Simulation summary

Compound; Symmetry; System; Theory; Remark; Result
gas-phase dissociation Ti(C5Me5)(OMe)3 → Ti(OMe)3 + C5Me5; -; -; B2GP-PLYP-D3(BJ)//ωB97X-D3(BJ); not checked against measurements; D_0 3.28 eV
Ni(CH2CHCH) on the mixed aluminum/nickel-terminated NiAl (110) surface; -; -; rev-vdW-DF2; -; "Bader net charge Q_ads -1.33 e; work function change upon adsorption at one adsorbate per 0.94 nm² -0.48 eV; highest-frequency harmonic mode of the adsorbate 3076 1/cm"
amorphous Al2O3 bearing 7.2 OH groups per square nanometer; -; "Si atom (in C3H9Si; bonded to 3 C, and to O of the surface) of the adsorbed product of the step O-H* + SiMe3(NMe2) → O-SiMe3* + HNMe2, coverage 0.90 per nm²"; PBEsol ΔSCF on r2SCAN+rVV10 geometries; "not checked against measurements; one small patch, and a learned potential made the glass; the surface is metastable, as it has a lower form; the product may have lower forms"; Si 2p3/2 core-electron binding energy shift (ΔCEBE) from Si attached to N and 3 C in an isolated Me3SiNMe2 molecule -0.71 eV
the second transition state in the aqueous cleavage of the B-O bond of B(OH)F-OSi(OH)3 (a cluster model of borosilicate glass) by acid hydrolysis with H3O⁺; -; "3 further explicit waters, etchant at 1 mol/L, associative path; at this point: 2 H transfers"; B3LYP-D4/C-PCM; -; "interatomic distance r(B-O) for the bond to the departing group 1.548 Å; imaginary-mode frequency νi (magnitude) 523 1/cm"
saddle-point configuration for an inward B hop at the Pt(111) surface; -; 2.1 B atoms/nm², between its most stable site up to 2.15 Å deep and that 2.15 to 4.3 Å deep; rev-vdW-DF2; -; "lower of the two B vibrational frequencies perpendicular to the path (host atoms fixed) 774 1/cm; vibrational wavenumber of B in the frozen host (upper of two modes normal to the path) 777 1/cm"
Si(100)-(2×1), with one H on each dimer atom; -; reaction Si-H* + Ru(cymene)(chd) → Si-Ru(cymene)(chd·H)* (Ru(cymene)(chd) = (1,3-cyclohexadiene)(p-cymene)ruthenium), 1.18 nm² cell; HSE06-D3(BJ)//r2SCAN+rVV10; "r2SCAN+rVV10 missed its lab check on barriers; a lower path may exist; the saddle covers only part of the step"; transition-state energy relative to the separated reactants 0.70 eV
ordered inverse spinel zinc orthostannate; P4122, No. 91; hafnium-on-zinc substitution, on the 4a site with 6 O neighbours at a mean 2.13 Å; HSE06 + a hydrogenic model with r2SCAN's band mass; "spin-orbit coupling matters here, and is left out; less sure for a partly filled d or f shell; the host's gap may be too narrow"; "(2+/+) level relative to the valence band maximum 3.22 eV; (2+/+) level's depth below the conduction band minimum 0.11 eV; (+/0) level relative to the valence band maximum 3.30 eV; donor ionization energy (+/0) 0.03 eV"
hydrolysis of the Si–N bond in the SiBN cluster model Si(OH)3-NHBH2 by H2O in aqueous solution; -; 3 further explicit waters, in pure water, an alternative to the lowest path found, direct path with no adduct; r2SCAN-D4/SMD//B3LYP-D4; "this method missed its lab check; ωB97M-V's Si-N barriers are far below those from measured etch rates"; Δ‡G at 25 °C (greatest increase from the reactants or any preceding local minimum) 97.3 kJ/mol
gaseous MoOCl(NH2); -; name: amidochlorooxomolybdenum; ωB97M-V without VV10//ωB97X-D3(BJ); a ground state's spin is unsure; net dipole moment 3.35 D
clean MgO(100) slab; -; "surface O atom (bonded to 4 Mg, and to Si of the adsorbate; 0.3 Å above the adsorbate-free surface's top heavy atom) beside reacted trisilylamine (rearranged), coverage 0.71 per nm²"; PBEsol ΔSCF on r2SCAN+rVV10 geometries; "its lab check passed, but had no case like this; other products may be lower"; "O 1s XPS binding energy referred to the vacuum level of the surface before adsorption and calibrated to a single measured peak 535.81 eV; O 1s chemical shift referenced to the substrate's own O 1s line 1.77 eV"
joint attack of aqueous HF and H3O⁺ on cluster-modeled low-k organosilicate (Si(CH3)(OH)2-OH) with Si-O bond rupture; -; 3 further explicit waters, etchant at 1 mol/L, its parts already together, associative path; r2SCAN-D4/SMD//B3LYP-D4; this method missed its lab check; "Δ‡G at 25 °C (greatest increase from the reactants or any preceding local minimum) 59.3 kJ/mol; log10 k (Eyring, per bond, k in s⁻¹, 25 °C, 1 M preassociated etchant) 2.4"
gas-phase reaction Mn(iPrCp)2 → Mn(iPrCp) + iPrCp; -; -; r2SCAN-D4//PBE0-D3(BJ); "not checked against measurements; the functionals disagree widely; a ground state's spin is unsure"; bond dissociation enthalpy at 298 K 294.3 kJ/mol
defective α-AlF3(01-12) surface with one AlF3 added as an ad-unit; -; reaction Al* + 3 F* + 2 SiBr4(g) → AlFBr2(g) + 2 SiFBr3(g) at the added Al atom (originally bonded to 5 F), 1.92 nm² cell; r2SCAN+rVV10; this method missed its lab check on which materials etch; total reaction energy per atom removed 2.85 eV
dissociative (e,2e) reaction of gas-phase OsO yielding Os⁺ and atomic O; -; -; PBE0-D3(BJ)//ωB97X-D3(BJ); "not checked against measurements; a ground state's spin is unsure; lacks the spin-orbit correction"; thermochemical threshold at 0 K 13.17 eV
the gas-phase dissociation SnMe3(GeH3)⁻ → SnMe3⁻ + GeH3; -; -; ωB97M-V//ωB97X-D3(BJ); "not checked against measurements; the ion is at best metastable"; dissociation energy (T = 0 K) 1.07 eV
layered hexagonal (held flat) AlN with In on 16.7% of the cation sites; -; clamped to the wurtzite phase's (0001) plane at -3% biaxial strain, one quasi-random Al40In8N48 cell; r2SCAN+rVV10; the same calculation in HSE06 missed its lab check; calculated band gap Eg (counting any defect levels) 2.39 eV